CdZnS2 in P3m1, +1.5% biaxial strain in the (11-20) plane / PBEsol / average volume per atom 22 Å3/atom